DFT results

formula; symmetry; system; theory; result
ZrNbSi; P4/nmm, #129; -; r2SCAN meta-GGA; net magnetization 0.00 μB per atom
La2NbVO6; P21/c, #14; -; r2SCAN meta-GGA; bulk modulus 165 GPa
Rb6W2O9; I4/m, #87; -; r2SCAN meta-GGA; "shear modulus 7 GPa; Young modulus 19 GPa"
Ca5Si2N6; C2/m; -; HSE06 hybrid DFT; calculated Eg (direct) 3.79 eV
Ta3Ga2N; P4132, #213; (310) surface plane; r2SCAN meta-GGA; work function Φ 4.16 eV
ordered In0.5Al0.5F2; Cc, #9; (31-1) surface plane; r2SCAN meta-GGA; surface energy 0.39 J/m^2
Ba2GeSiN4; Cmc21; -; r2SCAN meta-GGA; "shear modulus 35 GPa; Young modulus 93 GPa"
Ac2PoO2; I4/mmm, #139; -; r2SCAN meta-GGA; "average surface energy γ_avg of the Wulff particle 0.67 J/m^2; flatness of the Wulff polyhedron 1.37; crystal elongation from the Wulff construction 1; sphericity Ψ of the equilibrium particle shape 0.90; formation energy E_f of 5 nm NPs -3.044 eV per atom"
Li3Ba3Lu2BiO9; C2221, #20; -; r2SCAN meta-GGA; formation energy -2.70 eV per atom
face-centered cubic iridium; -; -; r2SCAN meta-GGA; net magnetization 0.00 μB per atom
Ba2CBi; Cc; -; r2SCAN meta-GGA; V/N 35.1 Å³ per atom
CoPd2Sn3Te3; Pca21, #29; -; r2SCAN meta-GGA; bulk modulus 88 GPa
AgMgAlS3; Cc, #9; phosphorus-on-sulfur substitution; the study of a defect (r²SCAN+rVV10, against HSE06's band edges, with one trapped carrier's self-interaction removed); "E_form (mid-gap Fermi level, growth conditions favoring the defect) 1.46 eV; acceptor-related emission peak energy 1.74 eV; classical barrier for nonradiative carrier capture 2.38 eV"
cesium tellurate; Pnma, #62; -; PBE0; formation energy -1.40 eV per atom
KLaCo3Ge3; P4/nmm, #129; -; r²SCAN+rVV10; "shear modulus 17 GPa; Young modulus 40 GPa"
Li2ZnSnSe2S2; Pc; (010) surface; r2SCAN meta-GGA; surface energy 0.30 J/m^2
SmTiO2N; Pc; (010) surface; the study of adsorption in HSE06+D4 (starting from r²SCAN's structures); HSE06-D4 adsorption energy of CO -1.29 eV
ordered Hg0.8Cd0.2Te0.2S0.8; I-4, #82; -; r²SCAN+rVV10; formation energy -0.29 eV per atom
Li3BaCaPN4; P-1, #2; -; r2SCAN meta-GGA; formation energy -1.00 eV per atom
Fe2RhB2; Cmmm; -; r2SCAN meta-GGA; "D_calc 8.21 g/cm³; cohesive energy 5.62 eV per atom; N(EF) 0.536 per eV per atom"
MnIr2Al4; Immm, #71; -; r2SCAN meta-GGA; "D_calc 9.30 g/cm³; energy above the lowest-energy combination of other phases 141 meV per atom; cohesive energy 5.26 eV per atom; N(EF) 0.31 per eV per atom"
Au4PaSb3P8F48; P-1; -; HSE06+D3; net magnetization 0.00 μB per atom
WBO4; I41/amd, #141; -; r²SCAN+U; formation energy -2.31 eV per atom
Y4Hf6Ga2N5; C2/m, #12; (001) surface plane; r2SCAN meta-GGA; work function Φ 3.08 eV
RbSrCl3; R-3, #148; -; r²SCAN+rVV10; bulk modulus 18 GPa
Cs9Rb10In(N3)20; P1, #1; -; r²SCAN+rVV10; bulk modulus 20 GPa
BaSrScGaSnO3; Pbcm, #57; (100) surface plane; r2SCAN meta-GGA; surface energy 0.82 J/m^2
TaNi2Pd; P4/nmm; -; r2SCAN meta-GGA; V/N 13.1 Å³ per atom
K6CdAs2Se; R-3m, #166; -; a fit to the RPA's screening (on r²SCAN's bands); reciprocal screening length 1.05 Å⁻¹
Mg2CoNi3; P63/mmc, #194; -; r2SCAN meta-GGA; "maximum local magnetic moment 1.82 μ_B; magnetisation μ0M 0.39 T; abs((N_↑ − N_↓)/(N_↑ + N_↓)) at EF 39 %; energy of the lowest non-ferromagnetic order relative to the ferromagnetic state 31 meV per magnetic atom"
Pb2ZrTiO6; P4mm; -; r2SCAN meta-GGA; "D_calc 7.82 g/cm³; energy above the lowest-energy combination of other phases 21 meV per atom; cohesive energy 5.93 eV per atom"
Sr11Mg24Sb24; R-3; -; r2SCAN meta-GGA; net magnetization 0.00 μB per atom